## VCo6Ge6 (space group P6/mmm, no. 191), (10-11) surface, 11.2 Å film
r²SCAN results
density of states within about 0.2 eV of the Fermi level: 0.712 states/eV per atom
spin polarisation near the Fermi level: -29.15 %
largest spin moment on one atom: 2.090 μB

## InBiO2 (space group R-3m, no. 166), (11-20) surface, 8.4 Å film
r²SCAN results
density of states within about 0.2 eV of the Fermi level: 0.259 states/eV per atom

## TaMnCo2 (space group Fm-3m), (110) surface, 4.2 Å film
HISS results
density of states within about 0.2 eV of the Fermi level: 0.247 states/eV per atom
spin polarisation near the Fermi level: 39.34 %
largest spin moment on one atom: 4.282 μB

## ZrTiPd (space group P4/nmm, no. 129), (001) surface, 10.5 Å film
r²SCAN results
density of states within about 0.2 eV of the Fermi level: 1.834 states/eV per atom

## LaPd2Sn2 (space group C2/m, no. 12)
vdW-DF-C09 results
density of states within about 0.2 eV of the Fermi level: 0.526 states/eV per atom

## LaIn, (110)-oriented slab, about 14 Å thick, with Ga for the outermost In
r²SCAN results
density of states within about 0.2 eV of the Fermi level: 0.698 states/eV per atom

## Sr2Ag (space group I4/mcm, no. 140), (101) surface, 7.9 Å film
HSE06 results
density of states within about 0.2 eV of the Fermi level: 0.596 states/eV per atom

## Sc5Ru4Au (space group P4/mmm), (110) surface, 6.8 Å film
r²SCAN results
density of states within about 0.2 eV of the Fermi level: 0.957 states/eV per atom